Within r²SCAN, LiBaYICl5 (P1) (remark: doubtful) is found to have a direction-averaged hole mass mh (harmonic mean) of 4.149 mₑ.

Within r²SCAN, monoclinic ordered CuBS₁.₅Se₀.₅ (No. 5) (ordered, space group C2, 42% unlike pairs) is found to have a direction-averaged hole mass mh (harmonic mean) of 0.715 mₑ and an energy measured from that of the C2 ordering with an unlike-pair fraction of 50% of 1.523 meV per atom.